First-principles data

B4P2AsSb [Pmm2], Ga substituting for B (next to 2 P and 2 Sb), 1 in 16 by DFT-PBEsol -> substitution energy 1.22 eV
ordered Cs0.5Li0.5Cl [P4/nmm], tellurium at the chlorine position (Te(Cl)) (6-fold site), 1 in every 16 substituted by optB88-vdW (remark: doubtful: it includes the strain energy of another functional's geometry) -> substitution energy 4.00 eV
Nb3S5 [P1] by DFT-HSE06 -> computed gap between filled and empty levels 0.000 eV
BaCaTi2O6 [P4mm] by r2SCAN+rVV10 (remark: doubtful) -> hole mass (harmonic mean over directions) 1.304 m_e
SrIrCuZn [R3m] by optB88-vdW (remark: doubtful: it includes the strain energy of another functional's geometry) -> energy of formation -0.23 eV per atom
Ga2AlSb3 [P63mc], (10-10) surface, 7.5 Å film by DFT-HSE06 -> computed smallest direct gap 1.198 eV
Y2BiSbO8(010) [Cmmm], slab thickness = 7.2 Å by DFT-PBEsol -> surface energy 0.56 J/m²
MoPd12Sn3 [P4/mmm], neutral tin vacancy (V(Sn)) (site 1 of 2), simulation box of 32 atoms by DFT-r2SCAN -> mean outward shift of the defect site's first shell of neighbours -0.027 Å, largest shift of a host atom 0.112 Å
Mg2SnSiAs4 [I-4], (100) surface, 15.0 Å film by DFT (LDA) (remark: doubtful: it includes the strain energy of another functional's geometry) -> surface energy 0.86 J/m²
MgNi2In4 [R-3m], zinc at the nickel position (Zn(Ni)), 1 in every 8 substituted by DFT-r2SCAN -> density of states within about 0.4 eV of the Fermi level 0.432 states/eV per atom
Sr3Mg2In9 [C2/m], germanium at the indium position (Ge(In)) (8-fold site), 1 in every 18 substituted by DFT-r2SCAN -> lattice constant a 15.18 Å, lattice constant b 11.05 Å, lattice constant c 4.809 Å, mean distance from the doped site to its 8 nearest neighbours 3.133 Å, change in volume per atom -0.786 %
Al7N4P3 [Cm], oxygen at the phosphorus position (O(P)) (site 3 of 3), 1 in every 6 substituted by DFT-PBEsol -> computed gap between filled and empty levels 0.000 eV